Computed values

K3SbTe4 (I-43m) by hybrid DFT (HSE06) → calculated least direct gap 1.14 eV
Y6WO12 (R-3) by DFT (PBE) → density 5.78 g/cm³, energy above competing phases -13 meV/atom, cohesive energy 7.08 eV/atom; vs measured: Y6WO12 (Fm-3m): density 6000 kg/m³, or 6 g/cm³
CaLa2O6Pt (P2_1/c) by r²SCAN+rVV10 → net moment 0.00 μB/atom
CrMoO6Sr2 (I4/m), double counting: following, kelvin: 600 by PBEsol+DMFT at 600 K → magnetic ions' share of the states at the poorer edge of that gap 0.0 %
InNZr2 MAX phase by DFT (r2SCAN) → density 7.40 g/cm³, energy above competing phases -18 meV/atom, cohesive energy 5.87 eV/atom, states at Fermi level 0.40 per eV per atom; vs measured: density 7.53 g/cm³ (theoretical density from lattice parameters)
Co4CuSc (F-43m) by DFT (r2SCAN) → largest atomic moment 1.80 μB, magnetisation 0.91 T, size of the spin polarisation at Fermi level 68 %, lead of parallel spins over the best other order 111 meV per magnetic atom
Cl9MnNa3Th (C2/m) by r²SCAN+U+rVV10 → volume 25.8 Å³/atom
AsLi7O10Si2 (Cm), ion: Li, by: vacancy, directions: 1 by a learned potential (on structures that it relaxed and DFT didn't) → migration barrier for Li by vacancies along the easiest path, by a learned potential 0.82 eV